Computed values

W (Im-3m), neutral tungsten self-interstitial, pure-element reservoirs, 32-atom supercell
functional: PBEsol
defect formation energy: 12.9 eV

PdPtCd4Zn2 (Pmm2), neutral cadmium vacancy (site 1 of 4), pure-element reservoirs, 32-atom supercell
functional: r²SCAN+rVV10
remark: doubtful: it includes the strain energy of another functional's geometry
defect formation energy: 1.1 eV

Pt2Al3 (P-3m1), neutral Al vacancy (6-fold site), 30-atom cell, Al-rich
functional: r²SCAN
defect formation energy: 2.4 eV

NbMoCN (P3m1), neutral niobium vacancy, pure-element reservoirs, 36-atom supercell
functional: PBE
remark: doubtful: it includes the strain energy of another functional's geometry
defect formation energy: 1.7 eV

MgNiO2 (R-3m), neutral H interstitial, 28-atom cell, from the pure elements
functional: r²SCAN
defect formation energy: 2.2 eV

TiTaCN (R3m), neutral titanium vacancy, pure-element reservoirs, 28-atom supercell
functional: PBE
defect formation energy: 3.8 eV

2H-CuScO2 (P63/mmc), neutral copper vacancy, pure-element reservoirs, 32-atom supercell
functional: PBE
defect formation energy: 1.2 eV

WMoSe2Te2 (P-6m2), neutral tungsten vacancy, pure-element reservoirs, 24-atom supercell
functional: PET-OMat-S (machine-learned potential)
remark: doubtful: it includes the strain energy of another functional's geometry
defect formation energy: 4.0 eV

Si2CN4 (Aea2), neutral H interstitial, 28-atom cell, from the pure elements
functional: MACE-MPA-0+D3(BJ) (machine-learned potential)
defect formation energy: -0.1 eV

K2Ga3 (I4/mmm), neutral gallium vacancy (4-fold site), potassium-rich, 30 atoms/cell
functional: MS2
remark: doubtful: it includes the strain energy of another functional's geometry
defect formation energy: 1.1 eV

Mg2AlN2I (I-4m2), neutral nitrogen vacancy, pure-element reservoirs, 30-atom supercell
functional: r²SCAN
defect formation energy: 4.0 eV

HfTi5N6 (C2/m), neutral interstitial hydrogen, pure-element reservoirs, 24-atom supercell
functional: vdW-DF-C09
remark: doubtful: it includes the strain energy of another functional's geometry
defect formation energy: 1.9 eV

half-Heusler TiCoAs, neutral titanium vacancy, pure-element reservoirs, 24-atom supercell
functional: PBEsol
defect formation energy: 4.3 eV

ScBi2AlO6 (R3), neutral O vacancy (next to 1 Al), 30-atom cell, from the pure elements
functional: MACE-MPA-0 (machine-learned potential)
defect formation energy: 4.6 eV

La3Pt3Bi4 (I-43d), neutral La vacancy, 40-atom cell, from the pure elements
functional: r²SCAN
defect formation energy: 4.8 eV

HfTa3C4 (R-3m), neutral hafnium-on-tantalum antisite, 32-atom supercell at +3% equibiaxial strain parallel to (111), pure elements as reservoirs
functional: PET-MAD-S 1.6 (machine-learned potential)
defect formation energy: -1.0 eV